Simulation summary

* Sc3NiGa3Ge2 (P-62m): HSE density of states within about 0.2 eV of the Fermi level 0.398 states/eV per atom
* Fe2HfSi2 (Pbcm), (010) surface, 10.4 Å film: r²SCAN (remark: doubtful) density of states within about 0.2 eV of the Fermi level 0.445 states/eV per atom, spin polarisation near the Fermi level -26.20 %, largest spin moment on one atom 1.986 μB
* SrScPd2Al (I-4m2), (1 0 0) surface plane, 6.4 Å thick film: TM density of states within about 0.2 eV of the Fermi level 0.757 states/eV per atom
* SrNbO3 (Pnma), (100) surface, 8.5 Å film: r2SCAN+rVV10 density of states within about 0.2 eV of the Fermi level 0.407 states/eV per atom
* Rh2Ga5 (C2/c), (0 0 1) surface plane, 3.6 Å thick film: HSE density of states within about 0.2 eV of the Fermi level 0.579 states/eV per atom
* Rh2NiAl3 (P4/mmm), (110) surface, 8.4 Å film: r2SCAN+SOC density of states within about 0.2 eV of the Fermi level 0.403 states/eV per atom
* CoPt2Ni2Si4 (P3m1): HSE density of states within about 0.2 eV of the Fermi level 0.325 states/eV per atom
* Hf3RhCo2 (Cmmm), (1 0 0) surface plane, 9.0 Å thick film: GGA-PBEsol density of states within about 0.2 eV of the Fermi level 0.699 states/eV per atom
* WRuNiSi3 (R3m), (11-20) surface plane, 7.8 Å thick film: r²SCAN density of states within about 0.2 eV of the Fermi level 0.413 states/eV per atom
* BaIrRh2In4 (R-3m), (10-10) surface plane, 6.5 Å thick film: GGA-PBEsol density of states within about 0.2 eV of the Fermi level 0.723 states/eV per atom
* Ba2PtSi (Amm2), (0 1 0) surface plane, 5.0 Å thick film: r²SCAN density of states within about 0.2 eV of the Fermi level 0.686 states/eV per atom
* Pt2AuAg8 (C2/m), (001) surface, 18.3 Å film: HSE density of states within about 0.2 eV of the Fermi level 0.240 states/eV per atom
* Hf2ZrNi (P4/mmm): r2SCAN+rVV10 density of states within about 0.2 eV of the Fermi level 0.846 states/eV per atom, mean Fermi velocity 3.179 10⁵ m/s
* Ag4Al3 (Immm), (1 0 0) surface plane, 7.6 Å thick film: PBEsol+D3(BJ) density of states within about 0.2 eV of the Fermi level 0.308 states/eV per atom
* Heusler VNi2Al, (1 1 0) surface plane, 4.1 Å thick film: LDA density of states within about 0.2 eV of the Fermi level 0.889 states/eV per atom
* MgLa3Y2 (P4/mmm): TASK density of states within about 0.2 eV of the Fermi level 1.213 states/eV per atom